Q: What does PET-OMAD-S+D3(BJ) (machine-learned potential) give for Te4As3PS2 (No. 8)?
A: The volume per atom is 22.7 A^3/atom.

Task: estimate the r²SCAN+D3(BJ)-ATM result for RbNbAsO5Cl (No. 129).
Answer: volume per atom 19.0 A^3/atom

Q: What does MACE-MPA-0 (machine-learned potential) give for BaSnZnSb2 (No. 36)?
A: The volume per atom is 31.8 A^3/atom.

Q: What does GGA-PBEsol give for Cu2Cd3HgGa2Se8 (C2)?
A: The volume per atom is 24.8 A^3/atom.